Computed values

Within transition-state theory on rev-vdW-DF2//r2SCAN+rVV10, the etch step (*Si)2(*SiF)Si• + COF2(g) → (*Si)2(*SiF)SiF + COF(g) (the dangling bond taking F from COF2) on Si(100)-(2×1), with one F on each dimer atom (1.18 nm² cell) (remark: r2SCAN+rVV10 missed its lab check on barriers; its electronic state is in doubt; semilocal DFT tends to lower or remove radicals' barriers) is found to have a log10 of the reaction rate per free site (s⁻¹) from the gas at 1 Torr and 25 °C of -9.6, a log10 of the reaction rate per free site (s⁻¹) from the gas at 1 Torr and 250 °C of -4.4, a log10 of the reaction rate per free site (s⁻¹) from the gas at 1 Torr and 600 °C of -1.4, a log10(k/s⁻¹) from the adsorbed state at 25 °C of -3.8, a log10(k/s⁻¹) from the adsorbed state at 250 °C of 3.3 and a log10(k/s⁻¹) from the adsorbed state at 600 °C of 7.2.